Computed values

## Sr2CuO2I (space group R-3m)
r2SCAN+rVV10 results
heat of formation: -2.2 eV atom⁻¹

## Zn16PoS15 (space group I-43m)
r2SCAN results
theoretical density: 4.46 g/cc
energy relative to competing phases: 23 meV per atom
energy of cohesion: 3.11 eV atom⁻¹